r²SCAN (VASP) run on Ge [#227], Sb substituting for Ge at an intrinsic stacking fault (ISF) on (111), charge state +1 finished: antimony Bader net charge at the nearest site to the fault plane = 0.0 e, d_min(Sb–Ge) at the site closest to the fault plane = 2.637 Å, Sb off-site displacement (site nearest the fault plane) = 0.00 Å, Q_Bader(Sb), far from the fault = 0.0 e, minimum Sb–Ge distance far from the fault plane = 2.634 Å, Sb off-site displacement (far from the fault plane) = 0.00 Å
CCSD(T)//ωB97X-D3(BJ) run on the gas-phase ion-pair formation e⁻ + RuMe(CO) → Ru(CO)⁺ + CH3⁻ + e⁻ (remark: not checked against measurements; some of this molecule's thresholds have a large triples correction) finished: minimum energy thermochemically required for the reaction at 0 K = 9.86 eV
LAK + a Boltzmann-Landauer line model run on polycrystalline C54 TiSi2 interconnect line with no liner, AR = 2 (depth/width), T = 295 K, fully diffuse walls (p = 0), grain size equal to line width (remark: not checked against measurements; some of the line model's inputs missed their lab checks) finished: normalized line resistance R/L for a 8 nm trench width = 3680 Ω/μm, normalized line resistance R/L for a 10 nm trench width = 1980 Ω/μm, normalized line resistance R/L for a 15 nm trench width = 662 Ω/μm, normalized line resistance R/L for a 20 nm trench width = 311 Ω/μm, normalized line resistance R/L for a 50 nm trench width = 32.0 Ω/μm
r²SCAN+rVV10 run on MoF6 adsorbed on bare Ir(111), coverage 0.98 per nm², intact (remark: partly dissociated, with a bond stretched by over 18%) finished: d_min(Mo_ads-Ir_surf) = 2.37 Å, d_min(F_ads-Ir_surf) = 2.03 Å, largest adsorption-induced change in Mo-F bond length = 0.345 Å
ωB97M-V//ωB97X-D3(BJ) run on gaseous HfCp(OH)3, name: (cyclopentadienyl)trihydroxohafnium finished: weight of C-centered 2p orbitals in the vertical-ionization hole orbital = 83 %, weight of O-centered 2p orbitals in the vertical-ionization hole orbital = 8 %, weight of Hf-centered 5d orbitals in the vertical-ionization hole orbital = 6 %, RMS radius of the orbital vacated by vertical ionization = 1.9 Å
ωB97M-V//r²SCAN+rVV10 run on beta-Si3N4 (0001) surface, 6.0 NH2/nm² + 6.0 NH/nm², reaction N-InMe2* + NH3 + NH3 → N-InMe(NH2)* + CH4 + NH3 (co-reactant's ligand exchange; following N-H* + InMe3 → N-InMe2* + CH4; the grafted In is bonded to one N and two NH2 of the surface), 1.50 nm² supercell (remark: not checked against measurements) finished: joint adsorption energy of the two molecules in the pre-reaction state, bound if negative = -0.74 eV, reaction energy with both reactants and products at infinite separation = -0.51 eV, overall reaction energy at the best site found, separated reactants to separated products = -0.62 eV, energy change from separated reactants to products still adsorbed on the surface = -1.18 eV, energy change on desorption of both gaseous reaction products = 0.67 eV
harmonic transition-state theory on rev-vdW-DF2 run on reaction Ru(EtCp)2* + H* → Ru(EtCp)* + EtCpH* on Ru(0001), EtCpH: 1-ethylcyclopentadiene (remark: this method missed its lab check on barriers; the path may rise further; only an estimate, as no saddle converged) finished: base-10 logarithm of the per-site forward rate constant in s⁻¹ at 200 °C and unit coverages = -2.7, base-10 logarithm of the per-site forward rate constant in s⁻¹ at 300 °C and unit coverages = 0.0, base-10 logarithm of the per-site forward rate constant in s⁻¹ at 400 °C and unit coverages = 1.9, log10(k_rev/s⁻¹) at 300 °C, per site at unit coverages = -12.9
HISS + transition-state theory with a kT/h prefactor run on oxygen vacancy near the a-HfO2/a-InGaZnO4 interface, 1.1 Å into the amorphous HfO2 from interface 1, total charge +1, reaction: H in the O vacancy → the vacancy + H on a nearby anion (remark: one path at one site in one model; an end point may not be fully relaxed; may include a change elsewhere in the stack; not checked against measurements) finished: lg(kf/s⁻¹), ZPE-corrected, at 125 °C = -22.8, lg(kf/s⁻¹), ZPE-corrected, at 400 °C = -8.0
r²SCAN+rVV10//rev-vdW-DF2 run on the reaction Ti(NH)Cl3* → TiNCl3* + H* on N/Ti-terminated TiN(100) (remark: the same calculation in rev-vdW-DF2 missed its lab check) finished: reaction barrier measured from the adsorbed reactant = 1.57 eV
harmonic transition-state theory on rev-vdW-DF2 run on elementary step *RhO → *Rh + *O on Rh(211) (remark: this method missed its lab check on barriers) finished: log10(kf/s⁻¹) at 200 °C = 6.1, log10(kf/s⁻¹) at 300 °C = 7.3, log10(kf/s⁻¹) at 400 °C = 8.1, log10(k_rev/s⁻¹) at 300 °C, per site at unit coverages = 8.4
transition-state theory on rev-vdW-DF2//r²SCAN+rVV10 run on bare Mo(110), reaction MoO2Cl2 → MoOCl2* + O* at a full inhibitor layer of methanethiol (bound by MeSH → CH3S* + ½ H2; 7.8 per nm²), less one molecule per cell,, 1.54 nm² cell, gas at 10 Pa (remark: not checked against measurements; a higher saddle may lie on the way; the inhibitors move aside, over an unknown barrier; with estimated vibrations) finished: decadic logarithm of the reverse reaction rate constant, k in s⁻¹, at 400 °C = 11.4, lg(rf / s⁻¹) per site, reverse reaction excluded, T = 400 °C = 4.2
B2GP-PLYP-D3(BJ)//ωB97X-D3(BJ) run on gaseous MoF2, name: molybdenum difluoride (remark: not checked against measurements; a ground state's spin is unsure) finished: adiabatic electron affinity EA_ad = 1.36 eV, vertical detachment energy of the anion = 1.96 eV
PBE0-D3(BJ)//ωB97X-D3(BJ) run on gaseous FeCp, name: (cyclopentadienyl)iron (remark: not checked against measurements) finished: vertical detachment energy of the anion = 0.66 eV
DFT (PBEsol) run on ZrO2 with the monoclinic P21/c structure, Tm acceptors on 18.8% of the cation sublattice, O-site vacancies (4.69%) providing charge compensation, zero stress, one Zr26Tm6O61 special quasirandom structure (SQS) (remark: the monoclinic phase is strongly distorted) finished: mean static k value at fixed strain = 20.5, smallest eigenvalue of the static εr tensor at zero strain change = 18.3, intermediate principal static dielectric constant at constant strain = 20.9, highest principal component of the static clamped-strain permittivity = 22.2
scalar-relativistic r²SCAN run on manganese–lead neutral-atom pair in isolation, b = 0 trajectory on the lowest electronic state found, as a function of relative translational energy (remark: not checked against measurements) finished: r_min(E = 300 eV) = 0.896 Å, r_min(E = 1000 eV) = 0.659 Å, r_min(E = 3000 eV) = 0.4775 Å
scalar-relativistic PBE0 run on an isolated pair of neutral Mo and In atoms, lowest electronic state found, relative to the separate atoms (remark: not checked against measurements) finished: interatomic potential energy U(r) at r = 1.4 Å = 46.08 eV, interatomic potential energy U(r) at r = 1.5 Å = 30.96 eV, interatomic potential energy U(r) at r = 1.6 Å = 20.63 eV, interatomic potential energy U(r) at r = 1.8 Å = 8.953 eV, interatomic potential energy U(r) at r = 2 Å = 3.576 eV, interatomic potential energy U(r) at r = 2.2 Å = 0.916 eV
DFT (PBEsol) run on anatase TiO2 with 1 Al for Ti and 1 Cl for O in 16 formula units, lowest arrangement found, stress-free, space group P1, the ideal anatase cell's axes a ≤ b, single domain at 0 K and fixed strain (remark: the same calculation in r2SCAN+rVV10 missed its lab check; the cell is polar, so this may be a frozen ferroelectric's response) finished: large-signal permittivity along b over ±1 MV/cm = 93.3, b-axis induced polarization at E = 1 MV/cm (stiffer bias polarity) = 6.54 μC cm⁻², stored energy density at 1 MV/cm along the b axis for the stiffer field polarity = 3.19 J/cm³, change in polarization on applying 1 MV/cm along the softer of the ±b directions = 9.81 μC cm⁻², charged energy density for a b-axis field of 1 MV/cm with the dielectrically softer polarity = 4.69 J/cm³
transition-state theory on r²SCAN+rVV10 (no better than guessing on published processes) run on clean Cu(111) surface versus an a-HfO2 surface with 6.7 OH groups per nm², initial uptake of HfCl4 after the inhibitor (dimethylamino)trimethylsilane (100 Pa; a full layer wherever it stays), precursor partial pressure 10 Pa (remark: this method missed its lab check on sticking probabilities; first steps on ideal surfaces, not a film's selectivity; one patch of a glass that a learned potential made; the limits are for a further step that takes 1 s or no time; this approach missed its lab check on selectivity; uptake on HfO2 may be too high) finished: lower limit of log10 of the uptake-rate ratio Cu(111)/HfO2 at 150 °C = -3.0, lower limit of log10 of the uptake-rate ratio Cu(111)/HfO2 at 250 °C = -5.5, upper bound on log10 of the uptake-rate ratio, Cu(111) to HfO2, at 150 °C = 1.3, upper bound on log10 of the uptake-rate ratio, Cu(111) to HfO2, at 250 °C = 3.0
hybrid DFT (HSE06) run on bixbyite In2O3, oxygen divacancy, lowest-energy configuration for each charge state (remark: the pair may not be bound; an unsure charge correction; its two charges lie on unlike sites or axes; not checked against measurements) finished: pressure coefficient of the (+4/+2) transition level relative to the valence band maximum = -25 meV/GPa, ∂(E_CBM − ε(+4/+2))/∂P = 62 meV/GPa
HSE06 ΔSCF on r²SCAN geometries run on 4H-SiC [P63mc], N on C's site next to interstitial O, 4H polytype, charge -1, on the C site with 4 Si at 1.89 Å, atom: Si with 1 O at 1.69 Å, 3 C at 1.92 to 1.94 Å and 1 N at 2.07 Å, 1.7 Å from the defect (remark: such values missed their lab check; the frozen core may make Si's shifts 10 to 20% too large) finished: Si 2p BE shift referenced to the same crystallographic site in the pristine host = 0.06 eV, Si 2p core-level binding energy shift relative to the average over Si sites in the perfect crystal = 0.08 eV
rev-vdW-DF2//r²SCAN+rVV10 run on SiH4 adsorption complex on OH-covered amorphous Al2O3, with 7.2 OH groups/nm², coverage 0.90 × 10¹⁴ cm⁻², molecular state (remark: not checked against measurements; one small patch, and a learned potential made the glass; the surface is metastable, as it has a lower form; a bond of the surface opens) finished: ΔE_ads (negative means binding) = -0.36 eV
PBE0-D3(BJ)//ωB97X-D3(BJ) run on dissociation of C2F3Br into CF2CBr and F in the gas phase, parent molecule: bromotrifluoroethylene (remark: not checked against measurements) finished: bond dissociation energy at 0 K = 4.91 eV
a collision-limit estimate on r²SCAN-D4//PBE0-D3(BJ) run on gas-phase reaction Ti(MeCp)Br3 → Ti(MeCp)Br2 + Br (remark: not checked against measurements) finished: common logarithm of an upper bound on the high-pressure-limit rate constant in s⁻¹ at 200 °C = -16.8, common logarithm of an upper bound on the high-pressure-limit rate constant in s⁻¹ at 300 °C = -10.9, common logarithm of an upper bound on the high-pressure-limit rate constant in s⁻¹ at 400 °C = -6.7
B3LYP-D4/C-PCM run on first transition state in the aqueous cleavage of the Si-F bond of Si(OH)3-F by acid hydrolysis with H3O⁺, 3 further explicit waters, etchant at 1 mol/L, associative path; at this point: Si-O forms finished: Si–F(leaving group) distance = 1.639 Å, imaginary frequency magnitude = 135 cm-1, incipient Si–O bond length = 2.279 Å, forming bond–leaving group bond angle = 179 degrees